First-principles data

pristine Ru(0001), reaction [I]* + Ru(EtCp)2 → EtCp* + [I]Ru(EtCp) (Ru(EtCp)2 = bis(ethylcyclopentadienyl)ruthenium) at a full inhibitor layer of iodoethane (bound by EtI → C2H4* + I* + ½ H2; 2.5 per nm²), cell footprint 1.57 nm² | optB88-vdW//r2SCAN+rVV10 (remark: not checked against measurements) | ΔE, separated reactants → separated products: 3.01 eV
Si(111):OH (one OH bound to each first-layer Si), etch step (*Si)3Si(OH) + HBr(g) → (*Si)3SiBr + H2O(g) (HBr replacing OH), computational cell spanning 1.15 nm² in the surface plane | RPBE//r2SCAN+rVV10 (remark: not checked against measurements) | E(separated products) − E(separated reactants): -0.18 eV | ΔE_rxn from isolated reactants to adsorbed products (before desorption): 0.19 eV | desorption energy of the gas-phase product: -0.37 eV
methylated a-SiO₂ (SiOCH model) with 2.8 Si-CH₃ and 1.4 OH per nm², reaction O-H* + Si(nPr)Cl3 → O-Si(nPr)Cl2* + HCl (Si(nPr)Cl3 = trichloro(propyl)silane), cell footprint 1.45 nm² | r2SCAN+rVV10 (remark: not checked against measurements; one patch of a glass that a learned potential made; the slab may have a lower form) | reaction energy to the adsorbed products, relative to the separated reactants: -0.88 eV | ΔE, separated reactants → separated products: -0.58 eV | by-product desorption energy: 0.30 eV
amorphous-phase Si₃N₄, reaction Si-N + HF → Si-F + H-N of one molecule with one Si-N bond, at one Si–N–Si linkage of 113°, 1.66 Å breaking bond selected for a low-energy final state, target Si bonded to 4 N, leaving N to 2 Si | rev-vdW-DF2 on r2SCAN+rVV10 geometries (remark: the same calculation in r2SCAN+rVV10 missed its lab check on reaction energies; a learned potential made the glass; the molecule splits at another bond first; the attacked bond doesn't fully break) | ΔE_rxn (vs. free molecule + empty glass, negative = favourable): -1.76 eV
the reaction CH3CHO* → CH3CO* + H* on Rh(111) | optB88-vdW//rev-vdW-DF2 (remark: not checked against measurements) | ΔE_rxn (species adsorbed separately): -0.59 eV
the reaction HCl* → Cl* + H* on Mo(110) precovered with 8.0 N per nm², 1.12 nm² cell | rev-vdW-DF2 (remark: not checked against measurements; an adsorbed state may be short-lived) | ΔE_rxn (species adsorbed separately): -1.14 eV
the reaction ring-C6* → chain-C6* on Co/Si-terminated CoSi(100), chain-C6: a chain of bare carbon atoms, ring-C6: a ring of bare carbon atoms | rev-vdW-DF2 (remark: not checked against measurements; the surface itself rearranges) | ΔE_rxn (species adsorbed separately): -1.02 eV
CHCHCHCH* → CHCHCH* + CH* on N/Ti-terminated TiN(100) | r2SCAN+rVV10//rev-vdW-DF2 (remark: not checked against measurements) | ΔE_rxn (species adsorbed separately): 1.39 eV